First-principles data

compound, symmetry, system, functional, result
Na3Nb3O12B2, "Cc, monoclinic", "gap: G0W0, wavelength: 589, thickness: 500", r2SCAN, calculated Kane energy parameter of the lowest vertical band-to-band transition 0.05 eV
Tl4Pb3Se5, R-3m, -, r2SCAN+rVV10, magnetic moment 0.00 μB per atom
Be3P2 (beryllium phosphide), "I4_1/acd, tetragonal", -, HSEsol, mean atomic volume 12.9 Å³ per atom
NbPaN2, "Pnma, orthorhombic", -, r2SCAN, mean atomic volume 13.0 Å³ per atom
GaPbB2O5F, "Pmn2_1, orthorhombic", -, PBE, magnetic moment 0.00 μB per atom
rock-salt LaAs, Fm-3m, -, r2SCAN, magnetic moment 0.00 μB per atom
HgKF2, "I4/mmm, tetragonal", -, r2SCAN, calculated energy gap 0.46 eV
ZrScSiP, "Cmcm, orthorhombic", -, r2SCAN, bulk modulus B 117 GPa
LiPO3 (lithium metaphosphate), "Pbcn, orthorhombic", -, HSE06, magnetic moment 0.00 μB per atom
Mn2VH2, "P-3m1, trigonal", -, PBEsol, magnetic moment 0.00 μB per atom
CaNa2Br4, "Cmmm, orthorhombic", -, PBE, magnetic moment 0.00 μB per atom
BiCsTeO6, "P312, trigonal", -, r2SCAN, ρ 5.41 g/cm³; decomposition energy ΔE_d (compound minus competing phases) 14 meV per atom; E_coh 3.69 eV/atom
TiF2 (titanium difluoride), "Fm-3m, cubic", -, PBE, largest atom-resolved magnetic moment 1.44 μB; μ_0M 0.00 T; energy by which FM order is favored over the best competing order -12 meV per magnetic atom
Sc2KF7, "Cmmm, orthorhombic", -, HSE06, calculated energy gap 8.35 eV
SrSn2Sb2, R-3m, -, r2SCAN, decomposition energy ΔE_d (compound minus competing phases) 1 meV per atom; N(E_F) 0.024 per eV per atom
AlZnS2Br, "P3m1, trigonal", -, r2SCAN+rVV10, mean atomic volume 22.2 Å³ per atom